Calculated properties

Na2LiWO3F3 [R3]
functional: PBEsol
remark: doubtful: the cell and its end members may not have kept one structure
energy of mixing from Na3WO3F3 and Li3WO3F3 in the R3 structure: 7.885 meV/atom